DFT results

With harmonic transition-state theory on optB88-vdW//rev-vdW-DF2, we obtain for the reaction cyclo[CH(CH3)CH2CH2CH2CH2]* → cyclo[C(CH3)CH2CH2CH2CH2]* + H* on Pt(111) (remark: the same calculation in rev-vdW-DF2 missed its lab check on barriers) a log10 k_fwd (s⁻¹) at 200 °C of 3.9, a log10 k_fwd (s⁻¹) at 300 °C of 5.4, a log10 k_fwd (s⁻¹) at 400 °C of 6.5, a log10 k_b (s⁻¹ per site, unit coverages) at 300 °C of 5.8 and a log10 of the reactive sticking coefficient at 300 °C of -3.4.